Compound	Space group	measured	Theory	Bulk elastic modulus [GPa]
Ni5GeP	P4/mmm, tetragonal	-	DFT-r2SCAN	211
MnCO3	P2/c, monoclinic	MnCO3 (rhodochrosite, R-3c): bulk modulus = 114 GPa	r²SCAN+U	108
Ga5Cs8H15	Fd-3, cubic	-	DFT-r2SCAN	12
Pd3Y	P6_3/mmc, hexagonal	-	DFT-r2SCAN	135
MnYSr2S5	Cmc2_1, orthorhombic	-	DFT-r2SCAN	48
Fe2As3	R-3c, rhombohedral	-	DFT-r2SCAN	102
MoLiP2O7	P2_1, monoclinic	-	r²SCAN+U	67
FeCoNi4S8	F-43m, cubic	-	DFT-r2SCAN	87
MoSnO4	I4_1md, tetragonal	-	DFT-r2SCAN	230
Ba2Ir2InSn3	Cm	-	DFT-r2SCAN	62
ZnMg6CuO8	P4/mmm, tetragonal	-	DFT-r2SCAN	175
MoV12Ge3	Pmmm, orthorhombic	-	DFT-r2SCAN	199
PdZn2O4	Imma, orthorhombic	-	DFT-r2SCAN	169
IrFe2	C2/m, monoclinic	-	DFT-r2SCAN	212
Ho6Co2Al	Immm	-	DFT-r2SCAN	57
ordered AgGaTe0.5S1.5	C2, monoclinic	-	DFT-r2SCAN	59